First-principles data

Q: What does r2SCAN+rVV10 give for a 2-atom gold cluster supported on β-Si3N4(10-10) bearing 4.5 NH2 and 4.5 NH per square nanometre (most stable three-dimensional or standing geometry) (remark: may include a change of the surface itself)?
A: The min. d(Au–Au), intracluster is 2.49 Å, the shortest adsorbate–N(surface) distance is 2.12 Å, the q_B(cluster) is -0.24 e, the μ_spin(cluster), Hirshfeld is 0.0 μB and the E_adh, frozen free-cluster reference (positive = bound) is 2.10 eV.

Q: What does r2SCAN+rVV10 give for Au_3 cluster on the clean NiAl(110) surface (most stable three-dimensional or standing geometry)?
A: The min. d(Au–Au), intracluster is 2.62 Å, the shortest adsorbate–Ni(surface) distance is 2.54 Å, the q_B(cluster) is -1.58 e, the μ_spin(cluster), Hirshfeld is 0.0 μB and the E_adh, frozen free-cluster reference (positive = bound) is 6.60 eV.